complex of added H and an N dangling bond (two Si nearest neighbors) in the vicinity of the Si3N4/Si(001) interface, 0.7 Å into the Si from interface 1 by DFT-HSE06 (remark: one site in one model; a lower structure may be missing; includes a wider rearrangement of the stack; this method missed its lab check) => binding energy (positive if bound) relative to interstitial H 4.3 Å into the amorphous Si3N4 (Fermi level at the VBM of Si) 1.43 eV